| compound | symmetry | functional | mean atomic volume [Å3/atom] |
|---|---|---|---|
| Li<sub>2</sub>BaCaN<sub>2</sub> | Pmn2<sub>1</sub> | DFT-r2SCAN | 16.3 |
| CsTl<sub>4</sub>BrF<sub>4</sub> | P4mm | r2SCAN+rVV10 | 23.9 |
| Lu<sub>6</sub>MnPb<sub>2</sub> | P-62m | DFT-r2SCAN | 26.5 |
| OsTeBr | P-3m1 | DFT-r2SCAN | 26.3 |